Pt2CuAl (space group P4/mmm, no. 123), Li_{Al}, with 25% lithium by rVV10 -> DOS near EF (about ±0.4 eV) 0.389 states/eV per atom
MgLaCu (space group P-62m, no. 189), neutral Va_{La}, simulation box of 27 atoms by GGA-PBEsol -> DOS near EF (about ±0.4 eV) 0.871 states/eV per atom